DFT results

We ran PET-OMat-S (machine-learned potential) on Zr3CN2 (space group Immm, #71) and found that its formation enthalpy is -1.56 eV atom⁻¹.
When Cr substituting for Fe in FeCo3Ni3Ge (space group P4mm) (1 in 4) is calculated with GGA-PBEsol (remark: doubtful), the average DOS within approximately ±0.4 eV of the Fermi level is 1.013 states/eV per atom, the spin polarisation of the electronic states near the Fermi level is -27.42 %, the total spin moment per cell is 24.17 Bohr magnetons and the largest on-site spin moment is 2.618 Bohr magnetons.
We ran GGA-PBEsol on Hf3CN2 (space group Immm) and found that its average DOS within approximately ±0.4 eV of the Fermi level is 0.248 states/eV per atom, its frequency of the highest optical mode at Γ in the computed cell is 621.6 1/cm, its directionally averaged bare plasma frequency is 7.334 eV, its direction-averaged ρλ is 8.999 10⁻¹⁶ Ω m² and its alloy formation enthalpy from the Fm-3m parent compounds HfN and HfC is -53.87 meV per atom.
We ran GGA-PBE on Sn5Si3 (space group P-43m) and found that its formation enthalpy is 0.14 eV atom⁻¹.
We ran r²SCAN on a neutral missing Zn atom (VZn) (site 1 of 2) in Mg2CdZn2O5 (space group Cm, #8) (30-atom host supercell) and found that its calculated maximum bandgap in the neighbourhood of the Fermi energy is 1.703 eV and its calculated ε(lowest unoccupied) − ε(highest occupied) is 0.030 eV.
When Al substituting for Si (6-fold site) in Ge2SiN4 (space group R3m) (1 in 4) is calculated with LDA (remark: doubtful), the total spin moment per cell is 0.369 Bohr magnetons and the largest on-site spin moment is 0.037 Bohr magnetons.
We ran LDA on a (11-20)-oriented surface of hcp Ag (4.4 Å thin film) (remark: doubtful: it includes the strain energy of another functional's geometry) and found that its γ_surf is 1.37 J/m2. Measurements on Ag (Fm-3m) find a mean surface energy of 1.14 J/m² (crystal-vapour).
When P incorporated on the C sublattice (PC) in Si3C (space group P3m1, #156) (1 out of 9) is calculated with MACE-MPA-0 (machine-learned potential), the ΔE_sub is -0.69 eV.